formula, space group, case, functional, ionization potential [eV]
InAlS2, C2/m, "(110) surface, 5.1 Å film", HSE06, 5.83
Ge3O4(010) surface, Pbam, t_film = 8.4 Å, r2SCAN, 6.06
Rb2TeO2F4, -, "thin (110)-oriented layer, ~10 Å thick ({10-10} of the parent hexagonal lattice), outermost Rb replaced by Cs", PBEsol, 5.42
GeSSe, P21/c, "isolated sheet, 1L", r2SCAN+rVV10, 6.29
RbGaP, C2/m, "(010) surface, 4.0 Å film", r2SCAN, 2.21
calcium lanthanum silver selenide CaLaAgSe3, P21/m, "(010) surface, t_film = 8.3 Å", HSE06, 6.35
KSrRhH6, F-43m, "(110) surface, 5.4 Å film", r2SCAN, 5.02
ZrSnS2Se2, Pmn21, "sheet, 1 layer", HSE06+D3(BJ), 6.73